Computed values

| Crystal | Symmetry | Method | Remark | Result |
|---|---|---|---|---|
| SrRuSn3 | I4mm | r2SCAN | - | formation energy -0.37 eV/atom |
| Nb2RuAl3 | P63/mmc | PBEsol | without LO-TO splitting | highest zone-center phonon 524 cm-1 |